Simulation summary

Calculations on B diffusing interstitially in platinum dialuminide (PtAl<sub>2</sub>) (Fm-3m) (at the energy minimum B displaces one Pt atom and sits on its lattice site) with RPBE + harmonic transition-state theory on rescaled r2SCAN geometries and vibrations (remark: not checked against measurements; the lowest interstitial has a host atom off its site, which may take a high barrier to reach; in the undisturbed crystal it would dissolve less, bind to vacancies much more strongly and perhaps move faster; reaching this path from the most stable site may cost more) yield a log10 of the diffusion coefficient in m²/s at 100 °C of -22.5, a log10 of the diffusion coefficient in m²/s at 400 °C of -15.3, a log10 of the diffusion coefficient in m²/s at 800 °C of -12.1, an apparent activation energy of the diffusion coefficient at 400 °C of 1.18 eV and a base-10 logarithm of the Arrhenius prefactor for diffusion in m²/s at 400 °C of -6.5. With PBEsol ΔSCF on r2SCAN+rVV10 geometries, we obtain for a C atom (in a molecule with no bond to the surface; bonded to H and 2 C) of intact adsorbed 2,2,6,6-tetramethyl-3,5-heptanedione (enol) on silylated SiO<sub>2</sub> (α-cristobalite, (101) face) with 2.4 –OSi(CH₃)₃ and 2.4 residual OH per nm² (0.61 nm⁻² coverage) (remark: not checked against measurements; one of several forms of this termination) a core-level C 1s binding-energy shift (relative to C bonded to H and 2 C in gaseous Hthd) of -0.10 eV.